Calculated properties

formula  symmetry  system  method  remark  result
H-covered diamond(111) with one H per top C site  -  ordered monolayer of the alkene C6H12 (C-H* + R-CH=CH2 → C-CH2CH2R*, R = butyl)  BEEF-vdW on rev-vdW-DF2 geometries  not checked against measurements; a small difference, which magnifies errors  reaction energy per added molecule (on going from 3.65 to 4.56 per nm², negative if favourable) -0.6 eV; reaction energy per added molecule (on going from 4.56 to 5.21 per nm², negative if favourable) 0.5 eV
amorphous Si2N2O with 1.7 NH2, 3.4 OH and 3.4 NH per nm²  -  surface N atom (bonded to 2 H and Si, and to C of the adsorbate; donating an H bond to N; 0.5 Å below the adsorbate-free surface's top heavy atom) beside intact adsorbed hexafluoroacetylacetone (enol), coverage 0.85 per nm²  r2SCAN+rVV10  one small patch, and a learned potential made the glass; the surface is metastable, as it has a lower form; at best metastable, as a reacted form is lower  shortest bond length N-H 1.03 Å; longest bond length N-H 1.04 Å; bond length N-Si 1.93 Å; bond length N-C (to the adsorbate) 1.52 Å; hydrogen-bond length from H to its acceptor (donated to N) 1.97 Å
CH3CH2I* → CH3CHI* + H* on Rh(111) already carrying 9.9 × 10¹⁴ F adatoms/cm²  -  slab cell with a surface area of 1.01 nm²  r2SCAN+rVV10//rev-vdW-DF2  the same calculation in rev-vdW-DF2 missed its lab check on clean surfaces' barriers; an adsorbed state may be short-lived; the slab's lower magnetic state isn't used  reverse activation barrier from the separately adsorbed products 0.56 eV
amorphous multicomponent oxide with In, Ga and Zn cations in a mole ratio of 3:1:2  -  O atom (bonded to 2 In, 1 Ga and 1 Zn; 3.91 Å from the defect) at interstitial H (charge +1; as a hydroxyl; nearest metals Zn at 2.4 Å, Zn at 2.5 Å, Zn at 2.7 Å, Zn at 2.8 Å and Ga at 3.1 Å)  LAK on r2SCAN geometries  such values missed their lab check; a learned potential made the glass; the sign means little, as η is near 1  quadrupole coupling C_Q of ¹⁷O -2.96 MHz
wurtzite GaN  P63mc  Be on Ga's site next to interstitial F, charge -1, spin 1/2, about Cs symmetry, nucleus: N with 3 Ga at 1.87 to 1.92 Å and 1 F at 2.05 Å, with the most spin  HSE06  -  net p spin on the atom (in its PAW sphere) 0.531 electrons
shorted Pt(111)/w-Al0.67Sc0.33N(0001)/Pd(111) stack, listed bottom/film/top  -  8 cation planes thick, ordered alloy with zigzag chains of the rarer cation, fcc Pt and fcc Pd strained to fit the film, abrupt single-domain model, polarized away from the top interface  PBEsol with a finer k-mesh on r2SCAN+rVV10 geometries  the same calculation in HSE06 missed its lab check  electron barrier (interface that the polarization points away from) 1.73 eV; electron barrier (interface that the polarization points toward) 1.81 eV; hole barrier (interface that the polarization points away from) 1.09 eV; hole barrier (interface that the polarization points toward) 1.00 eV
aqueous cleavage of the Si-Si bond of SiHF-Si on an edge of a ten-atom cage cut from silicon and capped with H, as on a (100) face (a cluster model of silicon) by acid hydrolysis with H3O⁺  -  associative pathway, 3 additional explicit waters, etchant concentration 1 mol/L  r2SCAN-D4/SMD//B3LYP-D4  this method missed its lab check; probably too high, as the hydronium must stay beside the bond  Gibbs energy barrier at 25 °C (largest rise from the reactants or any minimum reached first) 148.1 kJ/mol; log10 of the Eyring rate per bond in s⁻¹ (25 °C, 1 mol/L of etchant) -13.2
gas-phase reaction HfF4 + HBr → HfBrF3 + HF  -  -  ωB97X-D3(BJ)  -  reaction entropy at 298 K and 1 bar 8.1 J/(mol K); zero-point contribution to the reaction enthalpy 5.4 kJ/mol